crystal & symmetry & case & theory & remark & result \\
\hline
ZrMoS4 & Pmma & neutral S vacancy (next to 1 Mo and 2 Zr), 24-atom cell & GFN1-xTB (tight binding) & doubtful: it relaxed to a cell whose proportions differ from the given one's by over 8% & N(E) within ~0.4 eV of E$_{F}$ 0.672 states/eV per atom \\
HfTaSe4 & P-3m1 & - & rev-vdW-DF2 & - & N(E) within ~0.4 eV of E$_{F}$ 0.351 states/eV per atom \\
orthorhombic ordered AlP$_{0.2}$As$_{0.8}$ & Imm2, no. 44 & - & DFT (PBE) & - & computed E$_{g}$^dir 1.456 eV \\
Zn$_{4}$PbGe$_{3}$O$_{8}$ & - & ultrathin sheet & DFT (PBE) & - & mean nearest-neighbor separation 2.036 Å; vertical distance between the top and bottom atoms 1.662 Å; lattice parameter along the a axis 7.750 Å; avg. distance from Pb to its 4 NNs 2.412 Å; avg. distance from Ge to its 4 NNs 2.118 Å \\
hexagonal ordered Mg$_{0.75}$Cd$_{0.25}$ (0001) surface & P6$_{3}$/mmc, no. 194 & thickness t = 7.6 Å & DFT (PBE) & - & mean nearest-neighbor separation 3.141 Å; film thickness measured between the outermost atomic centers 5.274 Å; minimum interatomic distance 3.131 Å \\
Mg2GeSiN4 & P21 & Ga substituting for Si, 1 in 4 & DFT (PBEsol) & - & energy of substitution 4.17 eV \\
orthorhombic ordered Ga$_{0.8}$Al$_{0.2}$P (100) surface & Imm2, no. 44 & thickness t = 7.8 Å & PBE+D3 & - & valence band maximum below the vacuum level 5.46 eV \\
monoclinic In$_{5}$AlN$_{2}$Sb$_{4}$ & Pm, no. 6 & Ge-for-In substitution (Ge$_{\mathrm{In}}$) (site 3 of 5), x_Ge = 10% & r2SCAN meta-GGA & - & N(E) within ~0.4 eV of E$_{F}$ 0.175 states/eV per atom \\
hexagonal Y$_{4}$P$_{2}$S$_{3}$ & P$\bar{6}$m2, no. 187 & - & DFT (PBEsol) & - & heat of formation -1.64 eV/atom \\
cubic Co$_{3}$Cu & Pm$\bar{3}$m, no. 221 & - & DFT (PBEsol) & doubtful: it includes the strain energy of another functional's geometry & heat of formation 0.14 eV/atom \\
orthorhombic MnZnF$_{4}$ & Cmmm, no. 65 & neutral Mn-site vacancy (V$_{\mathrm{Mn}}$), 24 atoms/cell & revPBE & - & total spin magnetic moment of the cell 13 μ_B; largest on-site spin moment 4.622 μ_B \\
trigonal TlGaPAs (11$\bar{2}$0) surface & P3m1, no. 156 & thickness t = 4.1 Å & DFT (PBE) & - & valence band maximum below the vacuum level 5.42 eV \\
fcc elemental silver (001) surface & - & thickness t = 10.3 Å & DFT (PBEsol) & - & N(E) within ~0.2 eV of E$_{F}$ 0.257 states/eV per atom \\
trigonal Ga$_{2}$Al$_{2}$Se$_{3}$S & P3m1, no. 156 & Bi-for-Se substitution (Bi$_{\mathrm{Se}}$) (site 5 of 6), 1/18 substitution & PBE+D3(BJ) & - & computed widest gap in the density of states around E$_{F}$ 0.452 eV; computed E$_{LUMO}$ − E$_{HOMO}$ 0.000 eV \\
KSn2Cl5 & I4/mcm & - & HSE06 hybrid DFT & - & computed band gap E$_{g}$ 3.82 eV \\
trigonal Sn$_{2}$Si$_{4}$C$_{3}$Ge$_{3}$ & P3m1, no. 156 & neutral antisite Sn on the Si sublattice (Sn$_{\mathrm{Si}}$) (site 1 of 4), 36-atom cell, chemical potentials of the pure elements & DFT (PBE) & doubtful: it includes the strain energy of another functional's geometry & defect formation energy 1.32 eV \\